Computed values

Calculations on a surface Hf atom (bonded to 5 O, and to O of the adsorbate; 0.8 Å below the adsorbate-free surface's top heavy atom) beside intact adsorbed N2O on clean monoclinic HfO₂(001) surface (surface concentration Γ = 0.95 nm⁻²) with r²SCAN+rVV10 (remark: the surface is metastable, as it has a lower form) yield a minimum Hf–O bond length of 2.01 Å, a maximum Hf–O bond length of 2.28 Å and a hafnium–oxygen bond distance to the adsorbate of 2.26 Å.